Simulation summary

According to DFT (r2SCAN), Ag3SrBa2 in P4/mmm has a mean Bader basin volume (Ba) of 30.2 Å³, a mean Bader basin volume (Sr) of 21.4 Å³ and a mean Bader basin volume (Ag) of 37.7 Å³. According to DFT (r2SCAN), Y2Pd4GaSi3 in P-4m2 has a permittivity at 633 nm (ε1) of -4.2 and a permittivity at 633 nm (ε2) of 12. According to r2SCAN+U+rVV10, Mn3(SeO3)4 in P-1 has a magnetisation of 0.57 T. At the DFT (r2SCAN) level, Co2Zr6N in P21/c shows a nearest neighbours (Zr–N) of 2.24 Å and a nearest neighbours (Zr–Co) of 2.52 Å. At the r2SCAN+U+rVV10 level, Cr2Rb3Br9 in P63/mmc shows a net magnetic moment of 0.0 μB/atom. According to DFT (r2SCAN), Pt3IrZr2Si4 in P-4m2 has a volume of 16 Å³/atom. According to DFT (r2SCAN), GaZn2NiSc4 in R-3m has an absorption of a small sphere in water (400 to 700 nm) of 15 μm²/μm³ and an absorption of a small sphere in water (700 to 1350 nm) of 8.9 μm²/μm³. According to DFT (r2SCAN), Zn2Ca2GeSi in P-6m2 has a states at the Fermi level of 0.12 per eV per atom.